DFT results

(111) face of bare gold, ordered monolayer of the carboxylic acid C12H24O2 (R-COOH → RCOO* + ½ H2, R = undecyl), surface density 5.49 molecules per nm², 2 in each cell by rev-vdW-DF2 (remark: this kind of calculation missed its lab check; such tilts were far too large; without the herringbone reconstruction) → average tilt of the tails away from the perpendicular to the surface 29 deg
(111) face of bare iridium, ordered monolayer of the amine C4H11N (R-NH2 → RNH2*, R = butyl), surface density 4.49 molecules per nm², 2 in each cell by rev-vdW-DF2 (remark: this kind of calculation missed its lab check; such tilts were far too large) → average tilt of the tails away from the perpendicular to the surface 35.5 deg
pristine RuAl(110), ordered monolayer of the amine C18H39N (R-NH2 → RNH2*, R = octadecyl), surface density 5.32 molecules per nm², 2 in each cell by rev-vdW-DF2 (remark: this kind of calculation missed its lab check; r2SCAN+rVV10's magnetism here may be an artefact; such tilts were far too large) → average tilt of the tails away from the perpendicular to the surface 26 deg
clean rutile TiO$_{2}$(110), ordered monolayer of the alcohol C10H5F17O (R-OH → RO* + H*, R = 1H,1H,2H,2H-perfluorodecyl, H* on a surface anion), surface density 3.49 molecules per nm², 2 in each cell by rev-vdW-DF2 (remark: this kind of calculation missed its lab check; sensitive to the slab's thickness; such tilts were far too large; protons moved, so the layer isn't quite the equation's product) → average tilt of the tails away from the perpendicular to the surface 26 deg